crystal	symmetry	system	theory	calculated energy gap [eV]
BaCuAuF6	C2	-	HSE03	2.2
Ag2ZnSiO4	Pc	+0.5% [001] uniaxial strain	DFT-HSE06	2.2
LiNbIrTl	F-43m	-	DFT-HSE06	1.4
PNO2F6	C2/m	pressure: 1 GPa	HSE06+D3	5.8
ordered Si0.75Ge0.25O2	Pmmm	-	r2SCANh	6.0
In4Ga3P3As4	R3m	-	DFT-HSE06	0.7
In6BiSbTe4	C2/m	-	HSEsol	0.0
NaNSe3	R-3c	-	DFT (LDA)	0.0
Cs2Ge2O3	R-3m	-	r2SCAN0	2.8
MgCdSn2P4	I-4	-	DFT-HSE06	1.7
Ta2Mo3	I4/mmm	-	DFT-HSE06	0.0
Si3CSn2	Imm2	+1.5% biaxial strain in the (100) plane	DFT-PBEsol	0.0